{"compound": "B8 aluminium arsenide", "system": "Re dopant on an Al site, 1/36 substitution", "method": "DFT-r2SCAN", "remark": "doubtful", "density of states within about 0.4 eV of the Fermi energy [states/eV per atom]": 0.235}
{"compound": "MoNiB2", "space_group": "P21/m", "method": "optB88-vdW", "density of states within about 0.4 eV of the Fermi energy [states/eV per atom]": 0.315}
{"compound": "tetragonal iron disilicide", "system": "Re dopant on a Si site, 1/16 substitution", "method": "DFT (LDA)", "density of states within about 0.4 eV of the Fermi energy [states/eV per atom]": 0.503}
{"compound": "Ti2Ir6B", "space_group": "P4/mmm", "system": "neutral Ir-on-Ti antisite, 36-atom cell", "method": "HSE03", "density of states within about 0.4 eV of the Fermi energy [states/eV per atom]": 0.478}